{"formula": "ScZn₁₁Ge", "sg": "C2/m, monoclinic", "xc": "DFT (r2SCAN)", "density of electronic states at ε_F [per eV per atom]": 0.25}
{"formula": "Ag6InBi", "sg": "P-6m2", "xc": "DFT (r2SCAN)", "interband contribution to ε_2 at 3 eV": 8.3, "interband contribution to ε_2 at 5 eV": 3.9}
{"formula": "Hf₆C₃O₂N", "sg": "C2/m, monoclinic", "xc": "DFT (r2SCAN)", "mean atomic volume [Å³ per atom]": 12}
{"formula": "MnHf₅N₆", "sg": "C2/m, monoclinic", "xc": "DFT (r2SCAN)", "shortest Hf–N distance [Å]": 2.23, "shortest Mn–N distance [Å]": 2.26}